Simulation summary

| formula | space group | system | measured | theory | remark | result |
|---|---|---|---|---|---|---|
| ferroelectric LiTaO3 | R3c | (11-20) surface, 10.4 Å film | bulk LiTaO3 (R3c): smallest direct gap 4.9 eV (298 K) | HSE | - | calculated smallest direct gap 5.032 eV |
| MgV2O6 | C2/m | (010) surface, 6.9 Å film | - | GGA-PBEsol | - | calculated smallest direct gap 2.822 eV |
| InGaNAs | P3m1, no. 156 | - | - | revPBE | - | density of states within about 0.2 eV of the Fermi level 0.111 states/eV per atom |
| Bi2Sb2Se3TeS2 | Pm, no. 6 | two-dimensional structure, 2-layer | - | PBE+D3(BJ) | doubtful | ionization potential 5.38 eV |
| La2YLuO6 | Pm, no. 6 | - | - | GGA-PBE | - | lattice constant a 5.960 Å; lattice constant b 3.784 Å; lattice constant c 6.652 Å |
| K2HCl | R-3m, no. 166 | - | - | PET-OMAD-S (machine-learned potential) | - | bulk modulus 15 GPa |
| Ge5SiC2 | P3m1 | (11-20) surface, 3.6 Å film | - | GGA-PBEsol | - | surface energy 0.59 J/m² |
| MgZn2O3 | Immm, no. 71 | (001) slab, 13.5 Å thick | - | GGA-PBEsol | - | electron affinity 4.90 eV |
| α-cristobalite SiO2 | - | (001) slab, 7.0 Å thick | SiO2 (amorphous): ionisation energy 9.4 eV | HSE06@PBE | - | ionization potential 9.46 eV |
| ordered Sc2S1.5Se1.5 | - | substitutional Pb on the Sc site (next to 4 S and 2 Se) in a sheet, 1 out of 8 | - | HSE | doubtful | net spin moment of the cell 0.500 μB; largest spin moment on one atom 0.082 μB |
| LiLaIn6 | P4/mmm | neutral La-on-Li antisite, 32-atom cell, from the pure elements | - | MACE-MPA-0 (machine-learned potential) | - | defect formation energy -1.03 eV |
| Co4CuAg3 | P-6m2, no. 187 | - | - | EAM (force field) | - | shear modulus (Hill average) 41.35 GPa; Young's modulus (Hill average) 113.0 GPa; elastic constant C11 206.1 GPa; elastic constant C12 125.2 GPa; elastic constant C13 99.55 GPa; elastic constant C33 208.2 GPa |
| TaWMo | Amm2 | (010) surface, 9.0 Å film | - | r²SCAN | - | work function 4.66 eV |
| Mg3Ni20B6 | Fm-3m, no. 225 | - | - | RPBE | doubtful | density of states within about 0.4 eV of the Fermi level 0.748 states/eV per atom |
| ordered InP0.8Sb0.2 | I-4m2, no. 119 | (100) slab, 8.5 Å thick | - | GGA-PBEsol | - | surface energy 0.59 J/m² |
| Si3CGe2 | I-4m2, no. 119 | (100) slab, H-capped slab of thickness 7.3 Å | - | GGA-PBE | - | ionization potential 4.05 eV |
| TiNiGa | P-62m | (10-10) surface, 17.4 Å film | - | r²SCAN | - | work function 4.31 eV |
| ordered Ge0.75Si0.25 | P3m1, no. 156 | substitutional Sn on the Ge site (site 5 of 9), 1 out of 27 | - | GGA-PBE | doubtful: it includes the strain energy of another functional's geometry | substitution energy 0.34 eV |
| Hf2TiC3 | Immm, no. 71 | (001) slab, 4.8 Å thick | - | GGA-PBE | - | work function 3.05 eV |
| Zr2SnSiO8 | I-4m2, no. 119 | (100) slab, 10.2 Å thick | - | r²SCAN | - | ionization potential 7.19 eV |
| CdMnTe2 | P-3m1, no. 164 | (10-10) slab, 11.0 Å thick | - | GGA-PBE | not the ground state | surface energy 0.28 J/m² |
| ordered Ge1.5Si1.5N4 | Pm, no. 6 | - | - | HSE03 | - | calculated widest gap near the Fermi level 4.627 eV; calculated gap between filled and empty levels 4.627 eV |
| TaSiAs | P4/nmm | neutral H interstitial, 24-atom cell | - | GGA-PBEsol | - | density of states within about 0.4 eV of the Fermi level 0.258 states/eV per atom |
| Al5P3As2 | Imm2 | - | - | GGA-PBEsol | - | lowest optical phonon at the zone centre (negative if imaginary) 78.61 cm⁻¹ |
| CuAl2-type Ta2Ni | I4/mcm, no. 140 | - | - | revPBE | - | density of states within about 0.4 eV of the Fermi level 0.921 states/eV per atom |
| Heusler Ni2MnIn | - | - | saturation moment per atom 1.11 μB (L21, spontaneous magnetisation at 4.2 or 5 K) | GGA-PBEsol | - | net moment 1.07 μB per atom |
| α-Ge3N4 | - | neutral Ge vacancy (site 2 of 2), 28-atom host supercell | - | GGA-PBE | doubtful: the moment doesn't fit the electron count, so bands are partly filled on this k-mesh | net spin moment of the cell 3.502 μB; largest spin moment on one atom 0.605 μB |
| tetragonal Pt2Si | - | (100) slab, 5.9 Å thick | - | MACE-MPA-0 (machine-learned potential) | doubtful | surface energy 1.42 J/m² |
| ordered Ga0.5Al0.5N | P3m1, no. 156 | neutral Al vacancy, 36-atom supercell at +0.5% (0001) epitaxial strain | - | GGA-PBEsol | - | mean outward shift of the defect site's first shell of neighbours 0.237 Å; largest shift of a host atom 0.239 Å |
| LuF3 | P-3m1, no. 164 | (10-10) slab, 16.5 Å thick | - | r²SCAN | - | ionization potential 9.55 eV |
| CsNbWO6 | Imma | - | - | GGA-PBE | doubtful: it includes the strain energy of another functional's geometry | energy of formation -2.51 eV per atom |
| SnGeSi4 | Imm2, no. 44 | (100) slab, H-capped slab of thickness 6.0 Å | - | MS2 | - | electron affinity 3.34 eV |